DFT (r2SCAN) run on Cs2PdH2 [I4/mmm], neutral Pd vacancy, 25-atom cell finished: average displacement of first-nearest-neighbor atoms away from the defect site = 0.336 Å, maximum displacement of a host atom from its unrelaxed position = 0.336 Å
DFT (PBEsol) run on Co3Mn5 [Cmmm], neutral cobalt antisite on the manganese site (site 3 of 3), 32 atoms per supercell (remark: doubtful) finished: average displacement of first-nearest-neighbor atoms away from the defect site = -0.010 Å, maximum displacement of a host atom from its unrelaxed position = 0.038 Å